Task: estimate the DFT-PBEsol result for Re diffusion along the Σ5(310)[001] STGB in fcc Rh (remark: the same calculation in r2SCAN missed its lab check; not relaxed in its magnetic state).
Answer: activation energy in the easiest direction minus the bulk value -3.15 eV and Q_gb,min − Q_bulk + E_seg -3.34 eV

Q: What does DFT-r2SCAN give for W diffusion along the Σ13 (31-40)[0001] symmetric tilt grain boundary in hcp Ru (remark: this method missed its lab check; may depend on the cell's width)?
A: The activation energy in the easiest direction minus the bulk value is -2.24 eV and the Q_gb,min − Q_bulk + E_seg is -2.59 eV.